Formula & System & Theory & Maximum atomic displacement in the slab as the SiCl3 clears the surface [Å] \\
\hline
initially bare Si(100), with buckled dimers (p(2×2)), then modified (added Cl: 10.2 per nm²) & recoil ejection of SiCl3 from the surface, kick along the outward normal to the group SiCl3 as a whole, which has 1 Si-Si bond to the surface and whose Si lies 1.03 Å below the highest atom, 1.18 nm² cell at 0 K, one trajectory after a recoil of 3.347 eV & r2SCAN molecular dynamics & 0.33 \\